DFT results

PBEsol (partly with r²SCAN force constants) + T-matrix gives the point defect Ni_Si in beta-silicon carbide (q = +2) (remark: not checked against measurements; the defect's scattering is probably a little low; a weak resonance can come from the cell's size; from a small supercell, whose images affect the defect strongly) a resonant frequency of phonon–defect scattering of 5.9 THz.